Crystal  Symmetry  System  Theory  Atomic volume [Å3/atom]
ordered Ga₁.₅Al₀.₅O₃  Cm  uniaxial strain ∥ [001]: +0.75%  PBE  10.6
Ag₂Cu₂Al  Immm  +1.2% isotropic strain within the (100) plane  EAM (force field)  15.4